Simulation summary

| Crystal | Space group | Case | Method | Remark | Result |
|---|---|---|---|---|---|
| Zr5AuIn4 | P4/mmm | 197Au Mössbauer spectrum | DFT-r2SCAN | - | quadrupole splitting ΔEQ of Au -1.95 mm/s; Au-site Vzz -18.4 ×10²¹ V/m²; η of the EFG at Au 0.00 |
| tetragonal TiAgLaO4 | P4/nmm, No. 129 | - | r2SCAN with spin–orbit coupling | - | thermoelectric power of the undoped crystal at 900 K with density-of-states scattering -1039 uV/K |
| cubic GaP(100)/tetragonal Ga2AsP(001) [zincblende (100)], coincidence cell 4 | - | - | r2SCAN+rVV10 | - | work of separation per unit interface area 2.61 J m⁻²; potential step due to the interface dipole 0.10 eV |
| Fe(SeO4)F | C2/c | - | r2SCAN+U | - | square root of the per-axis mean-square displacement (MSD) of Fe at 298 K 0.081 Å; square root of the per-axis mean-square displacement (MSD) of Se at 298 K 0.077 Å; square root of the per-axis mean-square displacement (MSD) of O at 298 K 0.112 Å; square root of the per-axis mean-square displacement (MSD) of F at 298 K 0.114 Å |
| orthorhombic Ir5Fe | Amm2, No. 38 | - | r2SCAN with spin–orbit coupling | - | MAE density 5.12 MJ/m³; magnetocrystalline anisotropy energy 2.7 meV per magnetic atom; magnetic anisotropy field HK 30 T; magnetic hardness parameter κ 5.91; BH_max limit 37 kJ/m³ |
| rhombohedral HgNa4P2 | R-3m, No. 166 | Hg_i center | DFT-HSE06 | - | trap level Et − Ev (2+/0) 0.33 eV; trap depth Ec − Et (2+/0) 1.25 eV |
| Ni2Pd3Au | P4/mmm | - | DFT-r2SCAN | - | Au-site Vzz 2.60 ×10²¹ V/m²; η of the EFG at Au 0.00 |
| α-gold monoselenide | - | electrons as charge carriers | r2SCAN with spin–orbit coupling | The undoped crystal's own electrons and holes change the coefficient by 10 μV/K or more up to 10²⁰ per cm³ at 300 K, up to 10²¹ at 600 K and up to 10²¹ at 900 K, and the second set's often at heavier doping and lower temperature too. Those values hang on the overlap, and on giving electrons and holes the same relaxation time. r2SCAN can close a real gap. HSE06 gives these bands no gap | Seebeck coefficient S at T = 300 K and doping concentration 1e+18 cm⁻³ -4 uV/K; Seebeck coefficient S at T = 300 K and doping concentration 1e+19 cm⁻³ -4 uV/K; Seebeck coefficient S at T = 300 K and doping concentration 1e+20 cm⁻³ -5 uV/K |
| Sc4NiAu2Zn | R-3m | 197Au Mössbauer spectrum | DFT-r2SCAN | - | quadrupole splitting ΔEQ of Au 0.17 mm/s; Au-site Vzz 1.56 ×10²¹ V/m²; η of the EFG at Au 0.00 |
| tetragonal Au2AgY2 | P4/mbm, No. 127 | - | DFT-r2SCAN | - | Au-site Vzz 17.4 ×10²¹ V/m²; η of the EFG at Au 0.24 |
| Al3BC | P63/mmc | - | r2SCAN with spin–orbit coupling | The undoped crystal's own electrons and holes change the coefficient by 10 μV/K or more up to 10¹⁸ per cm³ at 600 K and up to 10¹⁹ at 900 K, and the second set's often at heavier doping and lower temperature too. Those values hang on the gap, and on giving electrons and holes the same relaxation time. r2SCAN usually makes a gap too narrow. HSE06 gives these bands a gap of 0.99 eV | conductivity-to-relaxation-time ratio (undoped, a direction, 300 K) 6e-06 ×10¹⁸ per Ω m s; c-axis electrical conductivity per relaxation time σ/τ of the undoped material at 300 K 2.1e-06 ×10¹⁸ per Ω m s |
| cubic Ir(110) on a cubic Sr3BiN(110) substrate | - | - | r2SCAN+rVV10 with HSE06 band edges | this method failed a lab check: a barrier's change between two metals on one substrate | hole injection barrier 0.31 eV |